crystal & space group & system & functional & remark & surface energy [J/m2] \\
\hline
TiHf2NbC4(010) & C2/m, #12 & slab thickness = 6.4 Å & r2SCAN meta-GGA & doubtful: it includes the strain energy of another functional's geometry & 3.6 \\
HfTiO4 (hafnium titanate) & I-4m2, #119 & (100) slab, slab thickness = 5.9 Å & PET-OMat-S (machine-learned potential) & - & 0.8 \\